At the r2SCAN level, orthorhombic LuScAl2O6 in Pmn21 shows an energy above competing phases of 29 meV/atom.